{"formula": "ZnBiO3", "sg": "R3", "xc": "AMSET without the carriers' screening of phonons (r2SCAN's bands fitted to HSE06's, with spin-orbit coupling)", "POP share of the total electron scattering rate at 900 K (pure crystal) [%]": 97, "best-to-worst-axis S²σ ratio at 900 K from AMSET, at the electron concentration that maximizes the best-axis S²σ": 1.8, "maximum n-type power factor along the best axis at 900 K (AMSET) [μW/(cm K²)]": 5.0, "electron conductivity σn at 900 K (10¹⁹ electrons/cm³, AMSET) [S/cm]": 5, "electron mobility at n = 10¹⁹ cm⁻³ and 900 K (AMSET) [cm²/Vs]": 3}
{"formula": "BiAu2Ca3", "sg": "Pnma", "xc": "r2SCAN+rVV10", "K0 [GPa]": 48}
{"formula": "Hf3AlN2", "sg": "P6_3/mmc", "xc": "r2SCAN", "net spin moment [μB per atom]": 0.00}
{"formula": "NiHoO3 perovskite", "sg": "Pnma", "xc": "r2SCAN", "width of the hyperbolic energy window [eV]": 0.00, "C* (CIE L*C*h)": 4, "CIELAB L*": 56, "CIE a*": -3, "b* (yellowness/blueness)": 3, "minimum plasma energy over polarizations [eV]": 2.21}